| Crystal | Space group | Functional | ΔEf [eV/atom] |
|---|---|---|---|
| Th2Y2N3 | R-3m, rhombohedral | r2SCAN | -1.5 |
| SrHfB2O6 | R-3, rhombohedral | r2SCAN | -3.2 |